Formula & Symmetry & System & Method & Remark & Result & measured \\
\hline
trigonal ordered In0.5Al0.5P0.5As0.5 & P3m1 & - & HSE06 & - & calculated band gap E_g 2.06 eV & - \\
In3NO3 & R-3m & - & r2SCAN & - & V/N 13.7 A^3/atom & - \\
tetragonal CaPtCuGe2 & I-4m2 & - & HSE06 & - & DOS near E_F (about ±0.2 eV) 0.359 states/eV per atom & - \\
orthorhombic CrMo2Ru6Si3 & Immm & - & PBEsol & - & total magnetic moment per atom 0.20 μB/atom & - \\
trigonal ZrTi2Te6 & P-31m & - & rVV10 & - & V/N 29.2 A^3/atom & - \\
orthorhombic PdB & Cmcm & - & PBEsol & - & wavenumber of the lowest-lying optical phonon at the Brillouin zone centre (negative if imaginary) 165.2 cm^-1 & - \\
orthorhombic Zn2PN3 & Cmc2_1 & (010)-plane biaxial strain: -1% & r2SCAN & - & wavenumber of the lowest-lying optical phonon at the Brillouin zone centre (negative if imaginary) 130.8 cm^-1; average high-frequency dielectric constant 5.001; zero-frequency electronic refractive index (directional average) 2.236 & - \\
cubic Rb2LiInF6 & Fm-3m & - & N12 & - & wavenumber of the lowest-lying optical phonon at the Brillouin zone centre (negative if imaginary) 90.52 cm^-1; average high-frequency dielectric constant 2.175; zero-frequency electronic refractive index (directional average) 1.475; extraordinary minus ordinary refractive index 0.000 & - \\
tetragonal ordered Mg0.75Cd0.25O & P4/nmm & - & SOGGA & - & V/N 10.5 A^3/atom & - \\
Pt2Mo-type MoNi2 & Immm & - & HSE06 & - & calculated band gap E_g 0.00 eV & - \\
cubic MgGd3O & Pm-3m & - & LDA+U+SOC & not the ground state & total magnetic moment per atom 4.38 μB/atom & - \\
NbPt & Pmma & - & HSE12s & - & DOS near E_F (about ±0.4 eV) 0.692 states/eV per atom & - \\
orthorhombic Pb3C2Ge & Imm2 & - & PBEsol+D3 & doubtful: it includes the strain energy of another functional's geometry & E_f 1.15 eV/atom & - \\
tetragonal yttrium niobate & - & - & r2SCAN & - & unit-cell parameter a 5.198 Å; lattice parameter c 10.98 Å; crystal density 5.502 g cm⁻³; average nearest-neighbor distance 1.951 Å; mean Y–neighbor distance (8 nearest neighbors) 2.357 Å & a = 5.16, c = 10.89 Å (fergusonite-(Y), scheelite type), density 5.7 g/cm³ (fergusonite, tetragonal, natural mineral) \\
rhombohedral LaRuGe2 & R-3m & same cell size and shape as LaNiGe2 & HSE06 & without LO-TO splitting & top zone-centre optical mode 262 cm^-1 & - \\
cubic AuAt & F-43m & - & r2SCAN & - & V/N 36.7 A^3/atom & - \\